## freestanding anatase-phase (I41/amd) TiO2 nanosheet with (112) faces and 6 cation layers, after adsorption of 4 H2O per 29 Å² on each of the two surfaces
PBEsol on r2SCAN+rVV10 geometries results
remark: not checked against measurements; these methods wrongly put other TiO2 phases below rutile
energy above the bulk rutile polymorph (P42/mnm) plus free H2O at 0 K: -373.3 meV per cation
energy of the parent bulk crystal relative to bulk rutile (P42/mnm): -63.4 meV per cation